Calculations on Ta substituting for Ti in HfTiSe4 (P2/m) (1 in 4) with MACE-MPA-0 (machine-learned potential) (remark: doubtful: it includes the strain energy of another functional's geometry) yield a substitutional energy of 0.92 eV.